Calculated properties

formula  space group  functional  shear modulus [GPa]  Young's modulus [GPa]
BaFeRh3As3  Cmme  r2SCAN  45  118